Simulation summary

Q: What does r2SCAN give for Zr2PdAl2 [P4/mbm]?
A: The ΔH<sub>f</sub> is -0.68 eV/atom.

Q: What does PBEsol give for AgCuCdSnS4 [I-4]?
A: The ΔH<sub>f</sub> is -0.40 eV/atom.